RPBE//rev-vdW-DF2 gives the reaction RhCl3* → RhCl2* + Cl* on Si-terminated MnP-type RhSi(011) (axes b < a < c) precovered with 7.6 CH3 per nm² (simulation cell of 1.58 nm² in the surface plane) (remark: the layer rearranges into a higher form than its reference, and a lower one may exist; the search may have missed a lower arrangement of the layer) an apparent activation energy relative to the gas-phase reactant of 0.27 eV and a ΔΔE_TS (covered − clean, each vs. gas phase) of 3.15 eV.

HSE06-D3(BJ)//r2SCAN+rVV10 predicts that the reaction O-H* + InEt2(hmds) → O-InEt2* + SiMe3(NHSiMe3) (first ligand exchange; hmds = bis(trimethylsilyl)amido) on hydroxylated bixbyite In₂O₃(111) with 3.4 bridging OH/nm² (1.78 nm² slab cell) (remark: r2SCAN+rVV10 missed its lab check on barriers; the path ends above the lowest product, and the step's own rise may be far lower) has a maximum uphill energy along the full pathway through desorption, from any state to any later one of 2.10 eV.

PBEsol on HSE06 geometries gives the Cl-Ta pair (ClO–TaZr) in monoclinic ZrO₂ (charge +1, spin 1/2, on the O site with 3 Zr at a mean 2.09 Å, about C1 symmetry, nucleus: Ta with 6 O at 2.03 to 2.20 Å and 1 Cl at 2.37 Å, part of the defect and with the most spin) (remark: transition-metal guests' couplings missed their lab check; much of the isotropic part may be the PAW potential's error; the PAW potential made test molecules' isotropic parts too large; the orbital term is left out, and may be large; the isotropic part lacks core polarization) an isotropic part a_iso of the ¹⁸¹Ta hyperfine tensor of -226 MHz.

rev-vdW-DF2 gives CH₃ on the Si-terminated (112) surface of tetragonal WSi₂ bearing 4.8 CH species per nm² (simulation cell of 1.24 nm² in the surface plane) (remark: this method missed its lab check on clean surfaces; the surface itself rearranges) an E_ads (negative if bound) of -2.99 eV and a shift in adsorption energy vs. the clean surface (positive if weaker) of -0.09 eV.

r2SCAN ΔSCF on r2SCAN+rVV10 geometries predicts that an O atom (in NO; bonded to N, and to Si of the surface) of reacted NO (turned into CH3NO (with CH3 from the slab, on Si)) on SiO₂ (amorphous, Si-CH₃ coverage 4.1 nm⁻²) (surface coverage 0.69 nm⁻²) (remark: not checked against measurements; one small patch, and a learned potential made the glass; other products may be lower) has an O 1s chemical shift referenced to the oxygen atom bonded to 2 H in the free H₂O molecule of -1.62 eV, an initial-state contribution to the oxygen 1s chemical shift from oxygen with 2 bonded hydrogen neighbours in H₂O vapour of 1.12 eV and an O 1s core-level shift minus its initial-state part, relative to O bonded to 2 H in gas-phase H₂O of -2.74 eV.

r2SCAN on r2SCAN+rVV10 geometries predicts that a Si atom (bonded to 3 H and N; one of 3 alike) of intact adsorbed trisilylamine on clean, dimerized Si₀.₅Ge₀.₅(100) with p(2x2) dimer buckling (surface coverage 0.82 nm⁻²) (remark: one random arrangement of the alloy; at best metastable, as a reacted form is lower) has an atoms-in-molecules (AIM) charge on Si in the ground state of 2.68 e, a net Bader charge of the core-ionized silicon atom, core-hole charge included of 1.91 e, a ΔN_Bader of the adsorbate (core-hole state minus ground state, overestimates charge transfer) of 0.31 and a spread of the Si 2p3/2 initial-state shifts across like atoms (highest minus lowest) of 0.11 eV.

r2SCAN+rVV10 predicts that a free-standing (101) film of 6 cation layers cut from anatase (I41/amd) TiO2 (2×1 cell, bare, doped with 2 Sm for Ti and 1 O vacancy per 39 Å² cell, dopants in the second cation layer) (remark: not checked against measurements) has a solution energy (taking up bixbyite Sm2O3 and giving off rutile TiO2) of 0.654 eV per Sm and a change in E_vac(dopant side) − E_vac(far side) due to doping of -0.57 eV.

PBEsol gives random substitution of aluminum by titanium in IrAl (space group Pm-3m) (12% of Al sites, equivalent to 6.1 per 100 total lattice sites) (remark: a cell changed shape, which a film might not allow) a shortest Ti–Ti distance of 2.94 angstrom, a d_min(Ti–Al) of 2.87 angstrom, a d_min(Ti–Ir) of 2.57 angstrom, a shortest Al–Al distance of 2.88 angstrom, a d_min(Al–Ir) of 2.56 angstrom and a shortest Ir–Ir distance of 2.90 angstrom.

r2SCAN predicts that Ar at an interstitial site (Arᵢ) in HfZrO₄ (space group Cmmm) has a Bader charge of the Ar atom in charge state 0 of -0.04 e.

RPBE on rescaled r2SCAN geometries predicts that chlorine trapped by the zirconium vacancy in ZrB₂ (space group P6/mmm) (Cl coordination: 4 B + 2 Zr, vacancy E_f included, Cl ref.: HCl with H₂ evolved, Zr ref.: pure element) (remark: not checked against measurements) has an energy of solution ΔE_sol (ZPE not included) of 9.94 eV and an energy of dissolution (r2SCAN ZPVE included) of 9.95 eV.

HSE06 gives the Hf-Hf pair (HfAl–HfAl) in theta-Al₂O₃ (charge +1, spin 1/2, on the Al site with 6 O at a mean 1.93 Å and the Al site with 6 O at a mean 1.93 Å, about Cs symmetry, nucleus: O with 1 Al at 1.74 Å and 2 Hf at 2.07 Å, 2.07 Å from the atom with the most spin) a principal component of A(¹⁷O) with the smallest absolute value of 9.49 MHz, a ¹⁷O HFC principal value A_ii (second largest in magnitude) of 12.3 MHz, a ¹⁷O HFC principal value A_ii (greatest in magnitude) of -13.4 MHz and a core-polarization contribution to the ¹⁷O isotropic hyperfine coupling constant of 3.00 MHz.

HSE06 gives the Al-Be pair (AlSi–BeSi) in 4H-SiC (4H polytype, charge 0, spin 1/2, on the hexagonal site of Si and the quasi-cubic site of Si, about Cs symmetry, nucleus: Si with 4 C at 1.87 to 1.90 Å, 1.87 Å from the atom with the most spin, mean of 2 alike, the higher in isotropic coupling's size of 2 such) (remark: the ground state is unsure; may be spin-contaminated; the isotropic part lacks core polarization) a weakest principal silicon-29 hyperfine coupling of 19.1 MHz, an intermediate-magnitude principal value of the ²⁹Si hyperfine tensor of 19.9 MHz and a largest-magnitude principal value of the ²⁹Si hyperfine tensor of 21.0 MHz.

transition-state theory on RPBE//r2SCAN+rVV10 predicts that the reaction SH* → S* + H* (decomposition of an adsorbed fragment; the group's H moves to a surface As atom that is three or more bonds from its site, and its S atom bonds to a surface In atom that is two bonds from its site) at two bonded surface atoms (In-SH and As-H) on otherwise uncovered (110) surface of InAs (1.57 nm² slab cell) (remark: r2SCAN+rVV10 missed its lab check on barriers) has a decadic logarithm of the kinetic constant for passing over the barrier, k in s⁻¹, at 400 °C of 4.5, a decadic logarithm of the kinetic constant for passing over the barrier, k in s⁻¹, at 550 °C of 5.8 and a decadic logarithm of the kinetic constant for passing over the barrier, k in s⁻¹, at 700 °C of 6.6.

DD-r2SCAN predicts that the Ca-O pair (CaAl–ON) in wurtzite AlN (most stable geometry for each charge state) (remark: not checked against measurements) has a relaxation volume in charge state 0 of 10.2 Å³, a strain derivative of the formation energy in charge state 0 under tensile biaxial strain in the (001) plane of -270 meV/%, a dE_f/dε for uniaxial stress ∥ [100] (ε > 0 in tension, q = 0, min. over orientations) of -109 meV/% and a rate of change of the formation energy with uniaxial-stress tensile strain along [100], q = 0, highest value over orientations of -71 meV/%.

ωB97X-D3(BJ) gives the product complex of the gas-phase protolysis Rh(CH2CHCH2)(CO)2 + PH3 → Rh(PH2)(CO)2 + CH3CHCH2 (singlet) a d(H–C) for the bond formed by the reaction of 1.10 angstrom and a H-C Mayer bond order (bond formed by the reaction) of 0.96.

HSE06 gives the Ag-Li pair (AgZn–LiZn) in wurtzite ZnO (charge 0, spin 1, about Cs symmetry, nucleus: O with 3 Zn at 2.01 to 2.02 Å and 1 Ag at 2.10 Å, 2.1 Å from the atom with the most spin) an atomic p spin population ρ_p (PAW sphere) of 0.345 electrons.